Calculations on the aqueous species Fe(C4H5NO4)(H2O)3⁺ (octahedral, sextet, ligand bound by 1 amine N and 2 carboxyl O; ligand, in any protonation state: iminodiacetate) with B3LYP-D4/C-PCM with 12 explicit outer waters yield a Fe–O(ligand carboxyl) bond distance (mean) of 1.976 Å, an average distance from iron to the coordinated amino nitrogen of 2.211 Å, an average Fe–OH₂ bond length of 2.054 Å, a number of solute–H···OH₂ hydrogen bonds to the outer waters of 6 and a count of accepted hydrogen bonds from outer-sphere water of 3.